First-principles data

We ran DFT-PBEsol on Fe2CoPt3 intermetallic (space group P2/m, No. 10) and found that its net magnetization is 1.46 Bohr magnetons per atom.
When Pb2MnWO6 (lead manganese tungsten oxide) (space group P21/c, No. 14) is calculated with PBEsol+DMFT (remark: not the ground state), the largest long-lived d-shell local moment in the paramagnetic state is 4.783 μ_B and the largest instantaneous d-shell moment m_inst is 4.805 μ_B.